compound & case & method & remark & C_Q (e²qQ/h) of ¹⁷O [MHz] & EFG tensor asymmetry \\
\hline
underdense amorphous InGaZnO$_4$ of density 5.24 g/cm³ & O atom (bonded to 2 In and 1 Ga; 3.87 Å from the defect) at an O vacancy (charge +2; the missing O was bonded to 2 In and 2 Zn; nearest metals In at 2.4 Å, Zn at 2.4 Å, Zn at 2.5 Å, In at 2.7 Å and Ga at 3.4 Å) & r²SCAN & such values missed their lab check; a learned potential made the glass & 3.00 & 0.36 \\